First-principles data

* hcp Ni, (0001) slab, 8.2 Å film: DFT-PBE net magnetic moment 0.63 μB per atom
* Ta2HfGe6 [No. 21], (001) slab, 6.8 Å film: SevenNet-l3i5 (machine-learned potential) surface energy 1.53 J/m²
* NdOI [P4/nmm], sheet, 1 layer: PBE+D3 largest spin moment on one atom 3.272 μB
* alpha-HgI2 [P42/nmc], sheet, 1 layer: PBE+D3(BJ) electron affinity 4.27 eV
* MoTa2 [No. 69], (001) slab, 20.4 Å film: DFT-PBE surface energy 2.49 J/m²
* C54 TiSi2 [No. 70], (001) slab, 6.3 Å film: DFT (LDA) mean distance to the nearest neighbour 2.509 Å, distance between the film's outermost nuclei 4.271 Å, shortest distance between two atoms 2.492 Å
* WNbS4 [No. 187], vanadium dopant on a Nb site, 1 in 4: PBE+D3(BJ) lattice constant a 3.206 Å, lattice constant c 11.96 Å, mean distance from the doped site to its 6 nearest neighbours 2.378 Å, change in volume per atom -1.288 %
* Fe2P [No. 189]: DFT-r2SCAN (remark: doubtful) density of states within about 0.4 eV of the Fermi level 0.571 states/eV per atom, spin polarisation near the Fermi level -61.77 %